First-principles data

According to DFT-r2SCAN, potassium metavanadate (KVO3) (Pbcm) has a formation energy of -2.6 eV/atom. As measured, it has a formation enthalpy of -1170 kJ/mol (orthorhombic).